First-principles data

According to HSE06 + transition-state theory with a kT/h prefactor, a regular Si-O bond near the interface of SiO2-covered polar GaN faces (1.3 Å into the amorphous SiO2 from interface 1, the Ga face, (0001), of GaN against SiO2, total charge 0, reaction: Si-O + NH3 → Si-NH2 + H-O) (remark: one path at one site in one model; not checked against measurements) has a log10 k_−1 (k_−1 in s⁻¹, reverse step, ZPE-corrected) at 125 °C of -25.7 and a log10 k_−1 (k_−1 in s⁻¹, reverse step, ZPE-corrected) at 400 °C of -9.7.
According to HSE06 + transition-state theory with a kT/h prefactor, a normal Al-O bond in the near-interface region of Al2O3 on Si(001) (1.8 Å into the amorphous Al2O3 from interface 1, the upper (001) face of Si against Al2O3, total charge 0, reaction: Al-O + H2O → Al-OH + H-O) (remark: one path at one site in one model; an end point may not be fully relaxed; more than one step, with one saddle converged; not checked against measurements) has a log10 k_−1 (k_−1 in s⁻¹, reverse step, ZPE-corrected) at 125 °C of 2.5 and a log10 k_−1 (k_−1 in s⁻¹, reverse step, ZPE-corrected) at 400 °C of 7.0.
At the RPBE + transition-state theory with a kT/h prefactor level, a near-interface Si dangling bond with one Si–Si and two Si–O back bonds in a stack of SiO2 on Si0.75Ge0.25(110) coherently strained to Si (1.4 Å into the amorphous SiO2 from interface 1, total charge 0, reaction: Si-H + HCl → Si-Cl + H2) (remark: one path at one site in one model; the products have a lower arrangement; not checked against measurements) shows a log10 k_−1 (k_−1 in s⁻¹, reverse step, ZPE-corrected) at 125 °C of -6.3 and a log10 k_−1 (k_−1 in s⁻¹, reverse step, ZPE-corrected) at 400 °C of 1.8.
According to HISS + transition-state theory with a kT/h prefactor, a regular near-interface Si-N bond for nitrided SiO2 on polar-face 4H-SiC (0.3 Å into the amorphous SiO2 from interface 1, the Si face, (0001), of 4H-SiC against nitrided SiO2, total charge 0, reaction: among the atoms of Si-N + HCl, a step that breaks Si-C and Cl-H and forms Si-Cl, Si-C and N-H) (remark: one path at one site in one model; a more direct path may be much lower; more than one step, with one saddle converged; not checked against measurements) has a log10 k_−1 (k_−1 in s⁻¹, reverse step, ZPE-corrected) at 125 °C of -8.6 and a log10 k_−1 (k_−1 in s⁻¹, reverse step, ZPE-corrected) at 400 °C of 0.4.
At the r2SCAN+rVV10 + transition-state theory with a kT/h prefactor level, an O-vacancy defect near the HfO2(100) (orthorhombic)/SiO2 (amorphous) interface (1.9 Å into the amorphous SiO2 from interface 1, total charge 0, reaction: Si-Si + H2 → Si-H + H-Si) (remark: one path at one site in one model; may include a change elsewhere in the stack; the products have a lower arrangement; not checked against measurements) shows a log10 k_−1 (k_−1 in s⁻¹, reverse step, ZPE-corrected) at 125 °C of -10.3 and a log10 k_−1 (k_−1 in s⁻¹, reverse step, ZPE-corrected) at 400 °C of -0.6.
At the HSE06 + transition-state theory with a kT/h prefactor level, an O vacancy near the interface of SiO2 on Si0.5Ge0.5(001) strained to Si (0.9 Å into the Si0.5Ge0.5 from interface 1, total charge 0, reaction: Si-Si + HF → Si-F + H-Si) (remark: one path at one site in one model; not checked against measurements) shows a log10 k_−1 (k_−1 in s⁻¹, reverse step, ZPE-corrected) at 125 °C of -17.4 and a log10 k_−1 (k_−1 in s⁻¹, reverse step, ZPE-corrected) at 400 °C of -4.8.
According to r2SCAN+rVV10 + transition-state theory with a kT/h prefactor, a silicon dangling bond back-bonded to three silicon atoms near the interface of HfO2 with Si(001) (0.7 Å into the Si from interface 2, the lower (001) face of Si against HfO2, total charge 0, reaction: Si• + H2S → Si-SH + H) (remark: one path at one site in one model; a route with other bond changes is lower; the released atom ends up bonded, not free; not checked against measurements) has a log10 k_−1 (k_−1 in s⁻¹, reverse step, ZPE-corrected) at 125 °C of 1.6 and a log10 k_−1 (k_−1 in s⁻¹, reverse step, ZPE-corrected) at 400 °C of 6.4.
According to LC-ωPBE + transition-state theory with a kT/h prefactor, an O vacancy in the near-interface region of Al-doped HfO2/SiO2 on Si(001) (0.8 Å into the amorphous SiO2 from interface 2, the first interface of SiO2 with HfO2, total charge 0, reaction: Si-Si + a free H atom → Si• + H-Si, or a bridge of H) (remark: one path at one site in one model; may include a change elsewhere in the stack; not checked against measurements) has a log10 k_−1 (k_−1 in s⁻¹, reverse step, ZPE-corrected) at 125 °C of 3.5 and a log10 k_−1 (k_−1 in s⁻¹, reverse step, ZPE-corrected) at 400 °C of 7.6.
According to HSE06 + transition-state theory with a kT/h prefactor, three-coordinated Si defect (2 × Si, 1 × O neighbors) near the interface of Si(001) with SiO2 (1.2 Å into the Si from interface 1, total charge +1, reaction: Si-H + H on an anion → bare Si + H2) (remark: one path at one site in one model; this method missed its lab check) has a log10 k_−1 (k_−1 in s⁻¹, reverse step, ZPE-corrected) at 125 °C of 5.4 and a log10 k_−1 (k_−1 in s⁻¹, reverse step, ZPE-corrected) at 400 °C of 8.7.